ZrTa3C4 (I4/mmm) by PBEsol => C33 708.4 GPa, C44 179.8 GPa, isotropic Poisson ratio (VRH) 0.220, longitudinal sound velocity v_l (polycrystalline) 6.976 km s⁻¹, S-wave velocity of the polycrystalline material 4.180 km s⁻¹, θ_D^el 613.5 K
Sr2HfZrO6 (#6) by r2SCAN => ρ_calc 4.841 g/cm³, average nearest-neighbor distance 2.057 Å, a-axis length 6.010 Å, b-axis lattice constant 3.902 Å, lattice parameter c 8.451 Å, β (conventional cell) 110.5 degrees
In5N2PAs2 (#160) by r2SCAN => a-axis length 3.960 Å, lattice parameter c 49.35 Å, ρ_calc 5.819 g/cm³, average nearest-neighbor distance 2.366 Å
TiNb2CN2 (I4mm) by PET-OMAD-S (machine-learned potential) => bulk modulus B_0 274 GPa